Simulation summary

HfTi2Cr2N5 in R3m, +2.4% biaxial strain in the (0001) plane by DFT-HSE06 -> magnetic moment 0.54 μB per atom
Co7CuN2 in P4/mmm by MVS -> magnetic moment 1.20 μB per atom
Cs4IrS4 in C2/m, No. 12, uniaxially strained by -1.5% along [100] by r2SCAN+D3(BJ) (remark: not the ground state) -> magnetic moment 0.33 μB per atom
MgMnRu4Ga2 in P4/mmm, at 5 GPa by r2SCAN+rVV10 -> magnetic moment 0.17 μB per atom
SnHfReS6 in P3m1 by PBEsol+SOC -> magnetic moment 0.09 μB per atom
MnFe2PdCo2 in P4mm, No. 99 by r2SCAN-L -> magnetic moment 2.24 μB per atom
Mn2SnSe4 in I-42m, No. 121, constrained to the Mn2GeSe4 lattice by DFT-PBEsol -> magnetic moment 0.00 μB per atom
FeRhNi4 in Amm2, No. 38, +1% (001) biaxial strain by DFT-PBEsol -> magnetic moment 1.04 μB per atom
Sr2Mn4PbSi3 in Amm2, No. 38 by optB86b-vdW -> magnetic moment 0.76 μB per atom
ScNbMnFe in P-43m, No. 215 by vdW-DF-cx -> magnetic moment 0.06 μB per atom
FeAl5 in P-62m, spins alternating (10-10) planes by DFT (LDA) -> magnetic moment 0.00 μB per atom
Ir7Fe2 in P-31m by DFT-PBEsol (remark: not the ground state) -> magnetic moment 0.45 μB per atom